First-principles data

- am-InGaZnO4, Zn atom (bonded to 4 O at 1.90 to 2.08 Å), defect-free, quenched sample 7: HSE06 on r²SCAN geometries (remark: such values missed their lab check; a learned potential made the glass) ⁶⁷Zn NQCC (C_Q) 17.7 MHz
- cleavage of iodine from surface-bound SiF2I, with SiF2 and I both staying adsorbed, on Mo3Si(110) terminated by silicon: RPBE//rev-vdW-DF2 (remark: not checked against measurements) reaction energy relative to isolated adsorbed species, without coadsorbate interactions 0.17 eV
- zinc blende Al0.67Sc0.33N co-doped with 4.17% Zn and 4.17% Ti on the cation sites, stress-free, one quasi-random Al28Sc16Ti2Zn2N48 cell: HSE06 on r²SCAN+rVV10 geometries (remark: not checked against measurements) valence band offset relative to the wurtzite phase (anion-aligned) 0.22 eV, CBM relative to wurtzite CBM (aligned at the anions) -0.08 eV
- amorphous phase of In-Ga-Zn-O with 1:1:4 cation stoichiometry, O atom (bonded to 1 In and 3 Zn at 1.97 to 2.19 Å) (the higher in coupling of 2 such), defect-free, quenched sample 2: HSE06 on r²SCAN geometries (remark: such values missed their lab check; a learned potential made the glass) oxygen-17 quadrupolar coupling C_Q 2.85 MHz
- gas-phase silyl group transfer between TiI4 and Si2H6 producing Ti(SiH3)I3 and SiH3I: ωB97M-V//ωB97X-D3(BJ) Eckart tunneling correction factor for the highest transition state at 100 °C 1, Eckart tunneling correction factor for the highest transition state at 200 °C 1, Eckart tunneling correction factor for the highest transition state at 300 °C 1, Eckart tunneling correction factor for the highest transition state at 400 °C 1
- bare W(110), MoCl5 adsorbed on a full inhibitor layer of 1,2,4-triazole (bound by triazole → C2H3N3*; 2.7 per nm²), less one molecule per cell,, 1.48 nm² cell: optB88-vdW//r²SCAN+rVV10 (remark: not checked against measurements) energy change on adsorption of the intact molecule (negative if bound) -6.11 eV
- perovskite-type CaHfO3, (111) film at -2% biaxial strain, space group P21/c, pseudocubic axes a ≤ b ≤ c, single domain at 0 K and fixed strain: DFT-PBEsol (remark: not checked against measurements) effective dielectric constant perpendicular to the film plane over a ±1 MV/cm field range 31.3, electric-field-induced polarisation normal to the film plane at 1 MV/cm 2.69 μC/cm2, stored energy density at an out-of-plane field of 1 MV/cm 1.34 J/cm³
- TiN(111) with a monolayer of O occupying the next N sites and an H:O ratio of 1:3 in that layer, versus amorphous HfO2 with 6.7 OH per nm², initial uptake of MoO2Cl2 after the inhibitor (dimethylamino)trimethylsilane (100 Pa; a full layer wherever it stays), precursor at 10 Pa: transition-state theory on r²SCAN+rVV10 (no better than guessing on published processes) (remark: this method missed its lab check on sticking probabilities; first steps on ideal surfaces, not a film's selectivity; one patch of a glass that a learned potential made; the limits are for a further step that takes 1 s or no time; this approach missed its lab check on selectivity; uptake on oxidised TiN is rough) lower-bound log₁₀ uptake-rate ratio, oxidised TiN/HfO2, at 250 °C 0.5, upper limit of log10 of the uptake rate on oxidised TiN over that on HfO2 at 250 °C 2.0
- Ta(NMe2)5 adsorbed on β-Si3N4(0001) with 6.0 NH2 and 6.0 NH per nm², coverage 0.67 per nm², intact: r²SCAN+rVV10 net charge of the adsorbed species by Bader partitioning -0.01 e, adsorbate-induced shift of the vacuum level 0.14 eV
- monoclinic HfO2 [P2_1/c, monoclinic], interstitial nitrogen atom (N(i)), net spin 1 μB at charge 0 and 0 μB at charge -1: HISS (remark: the host also self-traps holes; such values missed their lab check) emission linewidth at 0 K for hole capture by the -1 charge state 0.58 eV
- Rh [Fm-3m], free-standing 0.66 nm thick (111) film, 3 atomic layers, 300 K, current along [1-21]: RPBE on rescaled r²SCAN geometries (remark: not checked against measurements) ballistic conductance per unit width for a Fermi level shift of -0.2 eV 18.0 G₀/nm, ballistic conductance per unit width for a Fermi level shift of -0.1 eV 18.0 G₀/nm, ballistic conductance per unit width for a Fermi level shift of +0.1 eV 16.5 G₀/nm, ballistic conductance per unit width for a Fermi level shift of +0.2 eV 17.1 G₀/nm
- hafnium nitride (HfN) [Fm-3m, cubic], Au(i) migration: PBEsol on r²SCAN geometries (remark: not checked against measurements) migration energy for three-dimensional diffusion 2.58 eV, dissolution energy of Au at the rate-limiting saddle point (reference: bulk gold) 13.15 eV, ΔE (true interstitial − most stable form, on a host atom's site) 2.51 eV, interstitial migration energy E_m along a path that never takes a substitutional site 0.07 eV
- a-Al2O3 with an OH site density of 7.2 sites/nm², reaction Mo(CO)6 → Mo(CO)5* + CO at a full inhibitor layer of butyl(dimethylamino)dimethylsilane (bound by SiMe2(nBu)(NMe2) + H* → SiC6H15* + C2H7N; 2.7 per nm²), less one molecule per cell,, 1.11 nm² cell, gas at 10 Pa: transition-state theory on HSE06-D3(BJ)//r²SCAN+rVV10 (remark: not checked against measurements; one patch of a glass that a learned potential made; the reference layer relaxed to a lower form; the slab has a lower form; with estimated vibrations) log10(net TOF / s⁻¹) at 150 °C, without competing reactions -16.2, log10(net TOF / s⁻¹) at 250 °C, without competing reactions -13.2, log10(net TOF / s⁻¹) at 350 °C, without competing reactions -11.1
- Ru_i in a-SiBCN:H (8% H), charge +2, Fermi level at mid-gap, mean over cells' lowest sites: r²SCAN+rVV10 on r²SCAN geometries (remark: not checked against measurements; the glass is a bond-switching model; the guest binds to a flaw of the glass in some cells; the glass settled further in some cells) E_sol (ref. bulk Ru) 2.37 eV, solution energy relative to an isolated Ru atom -4.30 eV
- amorphous ternary oxide containing gallium and zinc in a mole ratio of 1 to 5, Ga atom (neighbours O at 1.79, 1.83 and 1.93 Å; nearest metal Zn at 2.82 Å; 1.78 Å from the defect) with the most spin in its sphere at an O vacancy (charge +1; the missing O was bonded to 1 Ga and 2 Zn; nearest metals Ga at 1.8 Å, Zn at 1.8 Å, Zn at 1.8 Å, Zn at 3.1 Å and Zn at 3.4 Å): LAK on r²SCAN geometries (remark: a learned potential made the glass; this form is never the stable one in HSE06) s contribution to the local spin moment in the PAW sphere 0.053 electrons, on-site p spin magnetisation within the PAW radius 0.066 electrons, d-orbital spin population in the atom's PAW sphere 0.012 electrons
- HCl-modified H:Si0.5Ge0.5(100)-(2×1) (2.4 added HCl/nm², originally one H per dimer atom), recoil ejection of SiCl3 from the surface, kick along the outward normal to the group SiCl3 as a whole, which has 1 Si-Ge bond to the surface and whose Si lies 1.08 Å below the highest atom, 1.22 nm² cell at 0 K: DFT-r2SCAN (remark: Bader's method divides the host's own bonds unreliably) net Bader charge of the kicked silicon atom prior to recoil 2.14 e, average net atomic charge (Bader) per Ge atom bonded to it before the recoil is applied -0.22 e